Simulation summary

orthorhombic nickel monosilicide (Pnma, No. 62), diffusion of interstitial I, I on a Si site with the Si atom pushed out at rest, highest saddle for 3D diffusion, I coordinated by 2 Ni and 5 Si, host Ni and Si displaced from lattice sites
functional: DFT (r2SCAN)
vibrational energy ħω of I in the fixed host (lowest of three modes): 14 meV
vibrational energy ħω of I in the fixed host (middle of three modes): 16 meV
vibrational energy ħω of I in the fixed host (highest of three modes): 21 meV

orthorhombic titanium disilicide (Fddd, No. 70), diffusion of interstitial I, stable configuration: substitutional I plus the Si it ejects, evaluated at the highest-energy saddle for three-dimensional diffusion, 4 Si and 5 Ti around I, host Si shifted out of lattice positions
functional: DFT (r2SCAN)
vibrational energy ħω of I in the fixed host (lowest of three modes): 17 meV
vibrational energy ħω of I in the fixed host (middle of three modes): 19 meV
vibrational energy ħω of I in the fixed host (highest of three modes): 25 meV

tetragonal TiAlN2 (I41/amd, No. 141), diffusion of interstitial I, at rest I takes a site of N and pushes that atom out, at the highest saddle for diffusion within the (001) plane, I next to 4 N and 3 Al and 4 Ti, host N displaced off the lattice sites
functional: DFT (r2SCAN)
vibrational energy ħω of I in the fixed host (lowest of three modes): 23 meV
vibrational energy ħω of I in the fixed host (middle of three modes): 31 meV
vibrational energy ħω of I in the fixed host (highest of three modes): 34 meV